Computed values

We ran DFT-LDA on trigonal ordered Sn$_{0.5}$Ge$_{0.5}$Pb$_3$ (P3m1, #156) and found that its ΔE$_f$ is 0.23 eV per atom. We ran HSE06 hybrid DFT on Pb3Sc4O9 (R-3) and found that its ΔE$_f$ is -2.60 eV per atom. We ran rVV10 on tetragonal AlCaMgZn$_2$ (I$\bar{4}$m2, #119) and found that its ΔE$_f$ is -0.24 eV per atom. When monoclinic GaGdO$_3$ (C2/m, #12) is calculated with SevenNet-0 (machine-learned potential), the ΔE$_f$ is -2.57 eV per atom. We ran r2SCAN+D3(BJ) on orthorhombic H$_2$ILi (Pmmn, #59) and found that its ΔE$_f$ is -0.75 eV per atom. We ran optB88-vdW on orthorhombic S$_2$Sc$_2$Se (Immm, #71) and found that its ΔE$_f$ is -2.11 eV per atom. When tetragonal Cu$_2$PdPt$_5$ (I4/mmm, #139) is calculated with DFT-LDA (remark: doubtful: it includes the strain energy of another functional's geometry), the ΔE$_f$ is -0.09 eV per atom. We ran HSE06 hybrid DFT on tetragonal Ta$_2$V (I4/mmm, #139) (remark: doubtful: it includes the strain energy of another functional's geometry) and found that its ΔE$_f$ is 0.01 eV per atom. When orthorhombic InMg$_2$Ru (Imm2, #44) is calculated with HSE06 hybrid DFT (remark: doubtful: it includes the strain energy of another functional's geometry), the ΔE$_f$ is -0.15 eV per atom. When rhombohedral PbSe$_6$TiZr (R3, #146) is calculated with DFT-LDA (remark: doubtful: it includes the strain energy of another functional's geometry), the ΔE$_f$ is -0.78 eV per atom. We ran DFT (PBEsol) on trigonal CGe$_3$Pb$_3$Sn (P3m1, #156) and found that its ΔE$_f$ is 0.67 eV per atom. When hexagonal Al$_3$LuPt$_2$ (P6/mmm, #191) is calculated with DFT-LDA, the ΔE$_f$ is -0.98 eV per atom. When SrPdAuSi2 (I-4m2) is calculated with HSE06 hybrid DFT, the ΔE$_f$ is -0.64 eV per atom. We ran HSE06 hybrid DFT on ZrWMo (I4mm) (remark: doubtful: it includes the strain energy of another functional's geometry) and found that its ΔE$_f$ is 0.02 eV per atom. When orthorhombic AlCTa$_3$ (Cmcm, #63) is calculated with r2SCAN meta-GGA, the ΔE$_f$ is -0.54 eV per atom. We ran DFT-LDA on orthorhombic Na$_2$P$_2$Si (Ibam, #72) (remark: doubtful: it includes the strain energy of another functional's geometry) and found that its ΔE$_f$ is -0.41 eV per atom. We ran SevenNet-0 (machine-learned potential) on rhombohedral Se$_3$SnZn (R$\bar{3}$, #148) and found that its ΔE$_f$ is -0.42 eV per atom. We ran r2SCAN meta-GGA on trigonal AsBaO$_6$Rh (P312, #149) and found that its ΔE$_f$ is -1.62 eV per atom. We ran r2SCAN-L on hexagonal B$_4$CaV (P6/mmm, #191) and found that its ΔE$_f$ is -0.50 eV per atom. When α′-Ag$_3$In (Pm$\bar{3}$m, #221) is calculated with OFR2, the ΔE$_f$ is -0.04 eV per atom. We ran HSE06 hybrid DFT on monoclinic Hg$_4$SeTe$_5$Zn$_2$ (Cm, #8) and found that its ΔE$_f$ is -0.39 eV per atom. We ran r2SCAN meta-GGA on cubic MgS$_2$ (Pa$\bar{3}$, #205) and found that its ΔE$_f$ is -1.14 eV per atom. We ran r2SCAN meta-GGA on hexagonal AgAsLa (P$\bar{6}$m2, #187) and found that its ΔE$_f$ is -0.93 eV per atom. We ran WC on rhombohedral Li$_2$RbSb (R3m, #160) and found that its ΔE$_f$ is -0.58 eV per atom.